DFT results

Crystal; Case; Theory; Remark; Total Bader charge of the atoms originally in the adsorbate [e]; Work function change upon adsorption [eV]
HBr on an initially clean (110) surface of IrO₂; coverage 0.83 per nm², reacted: split into Br (on Ir) and H (on O), 1 Br-H bond opened; r²SCAN+rVV10; the thin slab distorts; 0.24; 0.06